MS2 gives LuNbN2 in P6_3/mmc, hexagonal a formation energy of -1.6 eV/atom.
HSE06 predicts that Ba2Mg6PbSi2 in Cm, monoclinic (remark: doubtful: it includes the strain energy of another functional's geometry) has a formation energy of -0.3 eV/atom.
WC predicts that B2 TiPt in Pm-3m, cubic has a formation energy of -0.8 eV/atom.
PBEsol predicts that Mg2ScO4 in I4/mmm, tetragonal has a formation energy of -2.3 eV/atom.
r2SCAN predicts that MgSnSe2 in P4/nmm has a formation energy of -0.9 eV/atom.
r²SCAN+rVV10 predicts that Hg2Zn5S7 in R3m, rhombohedral has a formation energy of -0.8 eV/atom.
rev-vdW-DF2 gives TaPt2S3Se3 in Cm a formation energy of -0.6 eV/atom.
LDA predicts that Ta3VIr2 in Fmm2, orthorhombic (remark: doubtful: it includes the strain energy of another functional's geometry) has a formation energy of -0.3 eV/atom.